First-principles data

DFT (PBEsol) gives In4Ga2AsP3Sb2 (space group P1) a volume of 27 Å³ per atom. Stillinger-Weber (force field) gives CdZn3S3Se (space group R3m, #160) (shear strain of +4.5% between the [0001] and [11-20] directions) an energy relative to the unstrained cell of 4.424 meV/atom and a shear stress of 1.456 GPa. SevenNet-l3i5 (machine-learned potential) gives the Ta-Ru-Ir-Co compound TaRuIrCo (space group Pmmm, #47) (remark: without LO-TO splitting) a top optical phonon of 205 cm⁻¹. r2SCAN meta-GGA predicts that hafnium tin oxide (HfSnO4) (space group Cmmm, #65) ((001) biaxial strain, ε = -4.5%) has a longest distance from Sn to its first shell of neighbours of 2.074 Å and a strain normal to the (001) plane of 3.477 %. PET-OMat-S (machine-learned potential) gives the Hf-Au compound HfAu (space group P4/nmm, #129) a lowest optical phonon at the zone centre (negative if imaginary) of 92.81 cm⁻¹. PBEsol+SOC predicts that cadmium cobalt oxide (CdCo3O4) (space group R-3m, #166) (remark: not the ground state) has a calculated band gap of 0.0 eV. PET-MAD-S 1.6 (machine-learned potential) gives Pb5SnS5Se (space group P3m1, #156) ((0001) biaxial strain, ε = +1.2%) an energy relative to the unstrained cell of 1.652 meV/atom and a mean in-plane stress, positive in tension of 0.822 GPa. r2SCAN meta-GGA gives the Ti-Ag compound Ti2Ag (space group I4/mmm, #139) (+2% axial strain along [100] at fixed cross-section) a mean distance to the nearest neighbour of 2.844 Å, a shortest distance from Ti to its first shell of neighbours of 2.805 Å and a longest distance from Ti to its first shell of neighbours of 3.001 Å.